Simulation summary

SiS₂ [No. 33], +1.5% biaxial strain in the (001) plane by BLYP -> calculated direct gap Eg,dir 3.300 eV
Ba2V3O9 [P21], +2.25% uniaxial strain along [001] by DFT (r2SCAN) -> distance from V to its farthest first-shell neighbor 1.825 Å
Sc₂Co₃Ga [No. 166], -1% uniaxial strain along [1-100] by r2SCAN+rVV10 -> V/N 13.7 Å³ per atom
CsRbNa₄Cu₂S₄ [No. 65] by BEEF-vdW -> ΔEf -1.00 eV/atom
ordered Sn₀.₅Ge₀.₅ [No. 166], -1% biaxial strain in the (0001) plane by DFT (r2SCAN) -> lattice parameter a 4.291 Å, lattice parameter c 21.61 Å, density 5.532 g/cm3, average distance from each atom to its closest neighbor 2.615 Å, minimum first-shell distance around Sn 2.648 Å, distance from Sn to its farthest first-shell neighbor 2.744 Å
B₄P₂AsSb [No. 38], at 5 GPa by DFT-PBEsol -> V/N 13.1 Å³ per atom
MnTlAl2 [I4/mmm] by HISS (remark: not the ground state) -> V/N 19.4 Å³ per atom
PtAu5 [Cmmm] by DFT-PBEsol -> lattice parameter a 4.124 Å, b-axis length 11.97 Å, lattice parameter c 4.045 Å, density 19.63 g/cm3, average distance from each atom to its closest neighbor 2.830 Å
Nb₂Cr₃Mo [No. 166] by hybrid DFT (HSE06) -> calculated band gap Eg 0.00 eV
CaB2GeO6 [R-3] by DFT-PBEsol -> K0 137 GPa
TiTaMo2 [F-43m] by EAM (force field) -> polycrystalline longitudinal sound velocity 5.516 km s⁻¹, isotropic aggregate VS 2.833 km s⁻¹, ΘD (elastic) 370.4 K
Zr4AgGa [I422], -1.6% uniaxial strain along [100] by DFT (r2SCAN) -> density of states N(E) averaged over approximately EF ± 0.2 eV 1.059 states/eV per atom, E(ε) − E(0) 1.545 meV atom⁻¹, stress along the uniaxial loading direction (positive for tension) -1.258 GPa
Nb₂Pb [No. 139] by PET-OMat-S (machine-learned potential) -> min. optical phonon freq. at Γ (imag. as negative) 132.2 cm⁻¹
GeTe₂ [No. 43] by DFT (r2SCAN) (remark: without LO-TO splitting) -> maximum zone-center phonon frequency (no LO-TO splitting) 259 cm⁻¹
Cs₂H₂SSe [No. 6] by optB88-vdW (remark: doubtful: it relaxed to a cell whose proportions differ from the given one's by over 8%) -> ΔEf -0.99 eV/atom
ScHfCu₄ [No. 123] by hybrid DFT (HSE06) -> min. optical phonon freq. at Γ (imag. as negative) 86.79 cm⁻¹